Calculated properties

## Ti4NbGa3 (I4/mmm)
PBEsol results
spectral reflectance at 589 nm: 58.85 %
589 nm refractive index: 3.936
optical constant k at λ = 589 nm: 3.728
193 nm refractive index: 1.298
optical constant k at λ = 193 nm: 2.354

## antiperovskite Sc<sub>3</sub>InN, under uniaxial strain of +0.5% in the [001] direction
mBEEF results
spectral reflectance at 589 nm: 45.50 %
589 nm refractive index: 3.699
optical constant k at λ = 589 nm: 2.251
193 nm refractive index: 1.132
optical constant k at λ = 193 nm: 2.040

## A15 Nb<sub>3</sub>Si, +1.2% (111) biaxial strain
r2SCAN results
spectral reflectance at 589 nm: 57.63 %
589 nm refractive index: 3.779
optical constant k at λ = 589 nm: 3.583
193 nm refractive index: 1.901
optical constant k at λ = 193 nm: 2.453

## ZnHfN<sub>2</sub> (I4<sub>1</sub>/amd)
HSE06+BSE results
spectral reflectance at 589 nm: 26.28 %
589 nm refractive index: 3.103

## MgMnCu<sub>4</sub>Cd<sub>2</sub> (P4/mmm)
PBEsol results
spectral reflectance at 589 nm: 73.50 %
589 nm refractive index: 1.352
optical constant k at λ = 589 nm: 3.857
193 nm refractive index: 0.837
optical constant k at λ = 193 nm: 1.712

## ZrCuGe (P4/nmm)
LDA results
spectral reflectance at 589 nm: 51.11 %
589 nm refractive index: 3.750
optical constant k at λ = 589 nm: 2.849
193 nm refractive index: 1.759
optical constant k at λ = 193 nm: 2.603

## SnGeS<sub>3</sub> (P-31m)
TASK results
spectral reflectance at 589 nm: 24.20 %
589 nm refractive index: 2.887
optical constant k at λ = 589 nm: 0.357
193 nm refractive index: 2.529
optical constant k at λ = 193 nm: 2.063

## Ti<sub>2</sub>VSi<sub>2</sub> (P4/mbm), at the lattice parameters of Hf<sub>2</sub>VSi<sub>2</sub>
r2SCAN results
spectral reflectance at 589 nm: 51.33 %
589 nm refractive index: 3.381
optical constant k at λ = 589 nm: 2.932
193 nm refractive index: 1.999
optical constant k at λ = 193 nm: 2.672

## YPd<sub>5</sub>Te (P4/mmm)
revTPSS results
spectral reflectance at 589 nm: 58.46 %
589 nm refractive index: 3.079
optical constant k at λ = 589 nm: 3.607
193 nm refractive index: 1.492
optical constant k at λ = 193 nm: 1.806

## GeSnTe<sub>2</sub> (P4/mmm), shear strain of +4.5% between the [001] and [110] directions
PBEsol results
spectral reflectance at 589 nm: 75.08 %
589 nm refractive index: 3.247
optical constant k at λ = 589 nm: 5.838
193 nm refractive index: 1.502
optical constant k at λ = 193 nm: 2.188

## Pd3Au3In2 (Pmmm), -0.5% uniaxial strain along [001]
TASK results
spectral reflectance at 589 nm: 60.06 %
589 nm refractive index: 2.489
optical constant k at λ = 589 nm: 3.572
193 nm refractive index: 1.442
optical constant k at λ = 193 nm: 1.725

## La4NbZrO10 (Amm2)
rMS-RPBEl results
spectral reflectance at 589 nm: 9.182 %
589 nm refractive index: 1.858
optical constant k at λ = 589 nm: 0.124
193 nm refractive index: 2.245
optical constant k at λ = 193 nm: 1.071